First-principles data

amorphous InGaZnO₄ quenched at 270 K/ps, O atom (bonded to 1 In and 2 Ga; 3.45 Å from the defect) at an O vacancy (charge +2; the missing O was bonded to 2 Ga and 1 Zn; nearest metals Ga at 2.1 Å, Ga at 2.7 Å, Zn at 2.7 Å, Ga at 3.4 Å and Zn at 3.9 Å) | LAK on r²SCAN geometries (remark: such values missed their lab check; a learned potential made the glass) | electric quadrupole coupling constant C_Q of the O-17 nucleus -4.75 MHz